First-principles data

- ordered PbSe0.6Te0.4 [C2/m, monoclinic], -2.4% (0001) biaxial strain: r2SCAN E(ε) − E(0) 8.287 meV/atom, average in-plane stress (tensile positive) -1.771 GPa
- β-tridymite SiO2, uniaxial strain ∥ [11-20]: +1.2%: PBEsol E(ε) − E(0) 1.088 meV/atom, uniaxial stress (tension positive) 1.730 GPa
- Al [Fm-3m, cubic], -1% (001) biaxial strain: MEAM (force field) E(ε) − E(0) 0.728 meV/atom, average in-plane stress (tensile positive) -0.721 GPa
- MoS2, nanosheet, +1.6% in-plane uniaxial strain perpendicular to the shortest lattice vector, other dimensions fixed: PBEsol E(ε) − E(0) 3.011 meV/atom, 2D uniaxial stress σ (positive in tension) 2.163 N/m
- Ga6AsN5 [P31m, trigonal], -1.2% (0001) biaxial strain: GFN1-xTB (tight binding) E(ε) − E(0) 2.435 meV/atom, average in-plane stress (tensile positive) -2.336 GPa
- Cd2STe [P3m1], +3% biaxial strain in the (0001) plane: MACE-MPA-0 (machine-learned potential) E(ε) − E(0) 11.14 meV/atom, average in-plane stress (tensile positive) 1.825 GPa
- ordered In0.5Al1.5O3 [R3, rhombohedral], (0001) plane strained biaxially by +2%, remaining dimensions unchanged: PBEsol E(ε) − E(0) 12.22 meV/atom, average in-plane stress (tensile positive) 10.39 GPa
- ordered WS0.5Se1.5, nanosheet, isotropic in-plane strain of +0.5%: PBEsol E(ε) − E(0) 0.705 meV/atom, average in-plane stress (tensile positive) 0.779 N/m
- HfSi2O6 [C222], +3% shear strain between [001] and [100]: PBE E(ε) − E(0) 0.947 meV/atom, shearing stress (τ) 0.629 GPa
- Fe3Co [P4/mmm, tetragonal], (001) plane strained biaxially by +1.5%, remaining dimensions unchanged: MACE-MPA-0 (machine-learned potential) E(ε) − E(0) 7.929 meV/atom, average in-plane stress (tensile positive) 6.971 GPa
- PbMo6S8 [R-3, rhombohedral], -3% (0001) biaxial strain: PBEsol E(ε) − E(0) 15.87 meV/atom, average in-plane stress (tensile positive) -4.756 GPa
- InGa2ScN4 [P-42m], -1% uniaxial strain along [100]: GFN1-xTB (tight binding) E(ε) − E(0) 0.282 meV/atom, uniaxial stress (tension positive) -0.751 GPa
- HfTe5, nanosheet, isotropic in-plane strain of -1.5%: PET-MAD-S 1.6 (machine-learned potential) E(ε) − E(0) 3.940 meV/atom, average in-plane stress (tensile positive) -0.922 N/m
- ordered Ga0.5Al0.5Sb [Cm, monoclinic], +1.6% [001] uniaxial strain, lateral dimensions fixed: LDA E(ε) − E(0) 1.977 meV/atom, uniaxial stress (tension positive) 1.445 GPa
- Na2Ag3Cl5 [C2/m], -3% biaxial strain in the (100) plane, other dimensions held: SevenNet-l3i5 (machine-learned potential) E(ε) − E(0) 10.34 meV/atom, average in-plane stress (tensile positive) -2.627 GPa
- Ta2Li16N8O [R-3, rhombohedral], -1.5% (0001) biaxial strain: PBE E(ε) − E(0) 2.377 meV/atom, average in-plane stress (tensile positive) -2.392 GPa
- C, sheet, -0.8% biaxial strain in its plane: PET-OMat-S (machine-learned potential) E(ε) − E(0) 4.347 meV/atom, average in-plane stress (tensile positive) -3.350 N/m
- LiInO2 [I41/amd], +2% uniaxial strain along [001], other dimensions held: LDA E(ε) − E(0) 0.875 meV/atom, uniaxial stress (tension positive) 1.767 GPa
- FeSn2 [Fmmm], +1% uniaxial strain along [001]: CHGNet 0.3.0 (machine-learned potential) E(ε) − E(0) 0.383 meV/atom, uniaxial stress (tension positive) 0.608 GPa
- GaIn2Sb3 [Imm2, orthorhombic], uniaxial strain ∥ [100]: +1.2%: PBEsol E(ε) − E(0) 0.735 meV/atom, uniaxial stress (tension positive) 0.642 GPa
- AlIn5N6 [P-4m2, tetragonal], +1.5% (001) biaxial strain: GFN1-xTB (tight binding) E(ε) − E(0) 2.403 meV/atom, average in-plane stress (tensile positive) 1.566 GPa
- CsCl-type MnNi, -4.5% [111] uniaxial strain, lateral dimensions fixed: MEAM (force field) E(ε) − E(0) 22.94 meV/atom, uniaxial stress (tension positive) -14.83 GPa
- HfCo2Si2 [I4/mmm, tetragonal], -2.4% (001) biaxial strain: PBEsol (remark: doubtful) E(ε) − E(0) 18.59 meV/atom
- LaSb2 [Cmcm, orthorhombic], +1% (001) biaxial strain: CHGNet 0.3.0 (machine-learned potential) (remark: doubtful: it relaxed to a cell whose proportions differ from the given one's by over 8%) E(ε) − E(0) 1.121 meV/atom, average in-plane stress (tensile positive) 0.593 GPa
- ordered Cd0.5Hg0.25Zn0.25Se [Cm, monoclinic], +1% (001) biaxial strain: PBE E(ε) − E(0) 1.060 meV/atom, average in-plane stress (tensile positive) 0.593 GPa
- ordered Ga0.8Al0.2As0.8Sb0.2 [Imm2, orthorhombic], uniaxial strain ∥ [001]: -1.2%: GFN1-xTB (tight binding) E(ε) − E(0) 0.495 meV/atom, uniaxial stress (tension positive) -0.541 GPa
- Ga3P2N [Cc], -1.6% uniaxial strain along [010]: PBE E(ε) − E(0) 2.283 meV/atom, uniaxial stress (tension positive) -2.606 GPa
- MgCd3Cu2O6 [P3m1], +1.6% biaxial strain in the (0001) plane: PET-OMat-S (machine-learned potential) E(ε) − E(0) 2.549 meV/atom, average in-plane stress (tensile positive) 1.818 GPa
- ordered In0.5Ga0.5P0.5Sb0.5 [R3m, rhombohedral], +0.75% (0001) biaxial strain: PBEsol E(ε) − E(0) 1.121 meV/atom, average in-plane stress (tensile positive) 0.942 GPa
- Fe3RuC4 [R3, rhombohedral], -0.75% (11-20) biaxial strain: AM05 (remark: doubtful: it includes the strain energy of another functional's geometry) E(ε) − E(0) 1.685 meV/atom
- baddeleyite-type HfO2, -1% (100) biaxial strain: PBEsol E(ε) − E(0) 2.831 meV/atom, average in-plane stress (tensile positive) -4.056 GPa
- Mg3Sb2 [P-3m1, trigonal], -2% (10-10) biaxial strain: PBEsol E(ε) − E(0) 4.849 meV/atom, average in-plane stress (tensile positive) -1.494 GPa